Computed values

Calculations on the (001) surface of ordered Si0.5Sn0.5 [Fmmm, orthorhombic] (5.5-Å-thick slab passivated with hydrogen) with GGA-PBEsol yield a CBM depth below vacuum of 4.00 eV. Calculations on the (010) surface of MgHgZnS3 [Imm2] (6.0 Å film) with HSE06 yield a calculated band gap of 2.61 eV. Calculations on the (100) surface of NbRh8 [I4/mmm, tetragonal] (8.1 Å slab) with HISS yield a DOS near EF (about ±0.2 eV) of 0.830 states/eV per atom. With HSE12s, we obtain for Ta5NbRh2 [P-4m2] a DOS near EF (about ±0.4 eV) of 0.494 states/eV per atom. Calculations on Ba2CdP2 [Cmc21, orthorhombic] with GGA-PBEsol yield a mh* (harmonic average over directions) of 0.324 m_0, a polycrystalline shear modulus in the Voigt-Reuss-Hill approximation of 25.24 GPa, a Young's modulus (Voigt–Reuss–Hill average) of 63.34 GPa, a Poisson's ratio (Voigt–Reuss–Hill average) of 0.255 and a polycrystalline P-wave velocity of 3.901 km/s. Calculations on the (100) surface of TlInSe [C2/m, monoclinic] (21.6 Å slab) with PET-OMat-S (machine-learned potential) yield a surface energy σ of 0.13 J m⁻². Calculations on the (001) surface of Sc4AsSe4 [I4/m, tetragonal] (10.8 Å slab) with GGA-PBEsol yield a calculated band gap of 0.00 eV. Calculations on the (11-20) surface of Mn2SnF6 [P-31m, trigonal] (5.5 Å slab) with HSE06 yield an average nearest-neighbour interatomic distance of 2.049 Å, a slab thickness d between the centres of the outermost atoms of 4.696 Å and a minimum interatomic distance of 1.995 Å. Calculations on Sr2V2O7 (distrontium divanadate) [P-1, triclinic] with HSE06 yield a calculated width of the largest electronic gap close to EF of 4.636 eV and a calculated occupied-unoccupied gap of 4.636 eV. Calculations on Ir4CuGa3 [I4/mmm, tetragonal] with HISS yield a DOS near EF (about ±0.2 eV) of 0.190 states/eV per atom. Calculations on the (11-20) surface of Co2N (dicobalt nitride) [P-31m, trigonal] (6.9 Å slab) with WC (remark: doubtful) yield a calculated band gap of 0.00 eV. Calculations on the (110) surface of L21 ZrCu2In (9.0 Å slab) with vdW-DF-cx yield a calculated band gap of 0.00 eV. With r²SCAN, we obtain for Bi substituting for Si (5-fold site) in CaCu4Si3 [P4/mmm] (1 in 12) a DOS near EF (about ±0.4 eV) of 0.325 states/eV per atom. Calculations on the (100) surface of Fr2AgAuCl6 [I4/mmm] (3.6 Å film) with r²SCAN yield a surface energy σ of 0.17 J m⁻². With HSE06, we obtain for AgCu2 [P-3m1] (remark: doubtful: it includes the strain energy of another functional's geometry) a formation energy of 0.09 eV atom⁻¹. Calculations on Y2TeSe [P4mm] with PET-OMAD-S (machine-learned potential) (remark: doubtful) yield a V/N of 25.7 A^3/atom.